crystal  symmetry  experimental value  theory  result
barium manganese iridium oxide BaMnIrO$_6$  P312, no. 149  -  r2SCAN+U shifted to the HSE06 gap  long-wavelength refractive index 2.38; high-frequency dielectric constant 5.68; refractive index at a wavelength of 589 nm 2.60; Δn (long-wavelength limit) 0.209; birefringence value (Δn) at λ = 589 nm 0.402; E$_{onset}$ (direct absorption, α = 1/μm) 2.00 eV
LiAgZrF6  P-31c  -  r2SCAN shifted to the HSE06 gap  long-wavelength refractive index 1.52; high-frequency dielectric constant 2.30; refractive index at a wavelength of 589 nm 1.53; Δn (long-wavelength limit) 0.014; birefringence value (Δn) at λ = 589 nm 0.014; Abbe value 66
C$_6$H$_{24}$F$_6$N$_2$O$_2$Sn  C2/m, no. 12  -  r2SCAN+rVV10 shifted to the HSE06 gap  long-wavelength refractive index 1.45; high-frequency dielectric constant 2.10; refractive index at a wavelength of 589 nm 1.46; Δn (long-wavelength limit) 0.012; birefringence value (Δn) at λ = 589 nm 0.012; Abbe value 86
chekhovichite (Bi$_2$Te$_2$O$_5$(TeO$_3$)$_2$)  -  Bi2Te2O5(TeO3)2 (chekhovichite, P21): refractive index = 2.5 (at 589 nm, middle principal value)  r2SCAN shifted to the HSE06 gap + spin-orbit coupling  long-wavelength refractive index 2.25; high-frequency dielectric constant 5.04; refractive index at a wavelength of 589 nm 2.34; Δn (long-wavelength limit) 0.068; birefringence value (Δn) at λ = 589 nm 0.083; Abbe value 18
C9H9NO3  P-1  -  r2SCAN+rVV10 shifted to the HSE06 gap  long-wavelength refractive index 2.01; high-frequency dielectric constant 4.04; refractive index at a wavelength of 589 nm 2.36; Δn (long-wavelength limit) 1.046; birefringence value (Δn) at λ = 589 nm 1.758; E$_{onset}$ (direct absorption, α = 1/μm) 2.55 eV
Cs2Am(AsO4)2  I41/amd  -  r2SCAN shifted to the HSE06 gap  long-wavelength refractive index 1.89; high-frequency dielectric constant 3.58; refractive index at a wavelength of 589 nm 2.22; Δn (long-wavelength limit) 0.093; birefringence value (Δn) at λ = 589 nm 0.536; E$_{onset}$ (direct absorption, α = 1/μm) 2.03 eV
Zn$_2$SiO$_5$  Imm2, no. 44  -  r2SCAN shifted to the HSE06 gap  long-wavelength refractive index 1.62; high-frequency dielectric constant 2.62; refractive index at a wavelength of 589 nm 1.64; Δn (long-wavelength limit) 0.063; birefringence value (Δn) at λ = 589 nm 0.066; Abbe value 50
Na2CaPuBr8  P2/m  -  r2SCAN+rVV10 shifted to the HSE06 gap  long-wavelength refractive index 1.93; high-frequency dielectric constant 3.71; refractive index at a wavelength of 589 nm 1.94; Δn (long-wavelength limit) 0.057; birefringence value (Δn) at λ = 589 nm 0.301; E$_{onset}$ (direct absorption, α = 1/μm) 1.40 eV
potassium iron vanadium oxide K$_3$FeV$_2$O$_8$  P$\bar{3}$m1, no. 164  -  r2SCAN+U shifted to the HSE06 gap  long-wavelength refractive index 1.95; high-frequency dielectric constant 3.82; refractive index at a wavelength of 589 nm 2.03; Δn (long-wavelength limit) 0.051; birefringence value (Δn) at λ = 589 nm 0.048; Abbe value 17
KAlP$_2$S$_6$  Fdd2, no. 43  -  r2SCAN+rVV10 shifted to the HSE06 gap  long-wavelength refractive index 2.12; high-frequency dielectric constant 4.49; refractive index at a wavelength of 589 nm 2.20; Δn (long-wavelength limit) 0.179; birefringence value (Δn) at λ = 589 nm 0.207; Abbe value 19
cesium rubidium uranium sulfide Cs$_2$RbUS$_4$  P2/m, no. 10  -  r2SCAN+rVV10 shifted to the HSE06 gap  long-wavelength refractive index 2.10; high-frequency dielectric constant 4.41; refractive index at a wavelength of 589 nm 2.24; Δn (long-wavelength limit) 0.203; birefringence value (Δn) at λ = 589 nm 0.274; E$_{onset}$ (direct absorption, α = 1/μm) 2.54 eV
FeVMoO7  P-1  -  r2SCAN+U shifted to the HSE06 gap  long-wavelength refractive index 2.09; high-frequency dielectric constant 4.36; refractive index at a wavelength of 589 nm 2.17; Δn (long-wavelength limit) 0.103; birefringence value (Δn) at λ = 589 nm 0.113; Abbe value 17
Cs$_2$Th(AsO$_4$)$_2$  I4$_1$/amd, no. 141  -  r2SCAN shifted to the HSE06 gap  long-wavelength refractive index 1.70; high-frequency dielectric constant 2.89; refractive index at a wavelength of 589 nm 1.72; Δn (long-wavelength limit) 0.021; birefringence value (Δn) at λ = 589 nm 0.022; Abbe value 51
orthorhombic CaTiO3  Pnma  refractive index = 2.38 (perovskite, at 589 nm, mean index), electronic permittivity = 6 (from n squared), size of the birefringence = 0.017 (perovskite, at 589 nm)  r2SCAN shifted to the HSE06 gap  long-wavelength refractive index 2.23; high-frequency dielectric constant 4.98; refractive index at a wavelength of 589 nm 2.32; Δn (long-wavelength limit) 0.004; birefringence value (Δn) at λ = 589 nm 0.006; Abbe value 19
Cu3TaTe4  P-43m  -  r2SCAN+rVV10 shifted to the HSE06 gap  long-wavelength refractive index 3.05; high-frequency dielectric constant 9.29; refractive index at a wavelength of 589 nm 3.67; E$_{onset}$ (direct absorption, α = 1/μm) 2.28 eV; calculated absorption edge offset above E$_g$ 0.55 eV; E$_{onset}$ (direct absorption, α = 10/μm) 2.52 eV
CsGdZnTe3  Cmcm  -  r2SCAN+rVV10 shifted to the HSE06 gap  long-wavelength refractive index 2.54; high-frequency dielectric constant 6.46; refractive index at a wavelength of 589 nm 2.85; Δn (long-wavelength limit) 0.173; birefringence value (Δn) at λ = 589 nm 0.323; E$_{onset}$ (direct absorption, α = 1/μm) 2.31 eV
cadmium plutonium fluoride CdPuF$_5$  C2/c, no. 15  -  r2SCAN shifted to the HSE06 gap  long-wavelength refractive index 1.50; high-frequency dielectric constant 2.26; refractive index at a wavelength of 589 nm 1.52; Δn (long-wavelength limit) 0.024; birefringence value (Δn) at λ = 589 nm 0.025; Abbe value 47
K$_2$MgCl$_3$F  Immm, no. 71  -  r2SCAN shifted to the HSE06 gap  long-wavelength refractive index 1.59; high-frequency dielectric constant 2.52; refractive index at a wavelength of 589 nm 1.60; Δn (long-wavelength limit) 0.041; birefringence value (Δn) at λ = 589 nm 0.044; Abbe value 56
magnesium manganese vanadium fluoride MgMnVF$_6$  P4$_2$nm, no. 102  -  r2SCAN+U shifted to the HSE06 gap  long-wavelength refractive index 1.48; high-frequency dielectric constant 2.20; refractive index at a wavelength of 589 nm 1.49; Δn (long-wavelength limit) 0.023; birefringence value (Δn) at λ = 589 nm 0.024; Abbe value 67
Ho$_2$Ge$_2$O$_7$  P4$_1$2$_1$2, no. 92  -  r2SCAN shifted to the HSE06 gap  long-wavelength refractive index 1.82; high-frequency dielectric constant 3.30; refractive index at a wavelength of 589 nm 1.84; Δn (long-wavelength limit) 0.019; birefringence value (Δn) at λ = 589 nm 0.020; Abbe value 53
potassium sodium manganese bromide KNa$_2$MnBr$_6$  P1, no. 1  -  r2SCAN+U+rVV10 shifted to the HSE06 gap  long-wavelength refractive index 1.98; high-frequency dielectric constant 3.92; refractive index at a wavelength of 589 nm 1.72; Δn (long-wavelength limit) 0.356; birefringence value (Δn) at λ = 589 nm 0.565; E$_{onset}$ (direct absorption, α = 1/μm) 1.17 eV
SrCuZn(PO$_4$)$_2$  P$\bar{1}$, no. 2  -  r2SCAN shifted to the HSE06 gap  long-wavelength refractive index 1.69; high-frequency dielectric constant 2.87; refractive index at a wavelength of 589 nm 1.71; Δn (long-wavelength limit) 0.064; birefringence value (Δn) at λ = 589 nm 0.071; Abbe value 56
C$_7$H$_9$NO$_4$S  P$\bar{1}$, no. 2  -  r2SCAN+rVV10 shifted to the HSE06 gap  long-wavelength refractive index 1.75; high-frequency dielectric constant 3.08; refractive index at a wavelength of 589 nm 1.79; Δn (long-wavelength limit) 0.305; birefringence value (Δn) at λ = 589 nm 0.346; Abbe value 27
CsBaHgF6  Imma  -  r2SCAN shifted to the HSE06 gap  long-wavelength refractive index 1.64; high-frequency dielectric constant 2.69; refractive index at a wavelength of 589 nm 1.88; Δn (long-wavelength limit) 0.258; birefringence value (Δn) at λ = 589 nm 0.626; E$_{onset}$ (direct absorption, α = 1/μm) 2.28 eV